PET-OMat-S (machine-learned potential) predicts that MgZr2N [C2/m] (remark: doubtful) has a bulk modulus K of 83 GPa.
PET-OMat-S (machine-learned potential) predicts that CaCuFeGe2 [I-4m2] (remark: not the ground state) has a bulk modulus K of 82 GPa.
r2SCAN meta-GGA gives chalcopyrite CuGaS2 [I-42d] a bulk modulus K of 86 GPa. In the lab, it shows a bulk modulus of 94 GPa (chalcopyrite).
r2SCAN+rVV10 gives the lead cadmium selenide PbCdSe2 [Pmmn] (with the lattice vectors of PbZnSe2) a bulk modulus K of 45 GPa.
r2SCAN meta-GGA gives the strontium lithium phosphide SrLiP [P63/mmc] a bulk modulus K of 48 GPa.
r2SCAN meta-GGA gives the thallium indium fluoride TlInF6 [R-3] a bulk modulus K of 22 GPa.
MACE-MPA-0 (machine-learned potential) predicts that the cesium potassium osmium oxide CsKOsO4 [I-4] (with the lattice vectors of CsRbOsO4) has a bulk modulus K of 15 GPa.
DFT (PBEsol) gives the titanium iridium nickel germanide TiIrNi2Ge2 [P4mm] a bulk modulus K of 199 GPa.
PET-OMAD-S (machine-learned potential) gives Ta2WMoN4 [P3m1] a bulk modulus K of 338 GPa.
PET-OMat-S (machine-learned potential) predicts that Nb6CoPt intermetallic [Pm-3] has a bulk modulus K of 189 GPa.
HSE06 hybrid DFT predicts that Ac2SeTeCl2 [P-3m1] has a bulk modulus K of 51 GPa.
DFT (PBEsol) gives La2Rh3Al intermetallic [R-3m] a bulk modulus K of 125 GPa.
MACE-MPA-0 (machine-learned potential) gives CaNiPH [P63mc] a bulk modulus K of 76 GPa.
MACE-MPA-0 (machine-learned potential) predicts that CoNi3Al2 intermetallic [P4mm] has a bulk modulus K of 157 GPa.
r2SCAN meta-GGA gives the lithium zirconium rhodium germanide LiZrRhGe [F-43m] a bulk modulus K of 146 GPa.
DFT (PBEsol) predicts that the lithium tantalum oxide LiTaO3 [Pm-3m] has a bulk modulus K of 209 GPa. Experimentally, LiTaO3 (trigonal, R3c) has a bulk modulus of 126.36 GPa (298 K, Hill average of measured adiabatic single-crystal elastic constants).